Computed values

PBEsol on HSE06 geometries predicts that the complex formed by a N dopant on an O site and a N dopant on an O site in sapphire (Al$_2$O$_3$) (charge +2, spin 1, about C1 symmetry, nucleus: Al with 5 O at 1.83 to 1.98 Å and 1 N at 2.12 Å, 2.9 Å from the atom with the most spin) (remark: the isotropic part lacks core polarization) has an isotropic ²⁷Al hyperfine coupling a of 22.1 MHz and an axial ²⁷Al hyperfine coupling b (A∥ = a + 2b) of 3.37 MHz.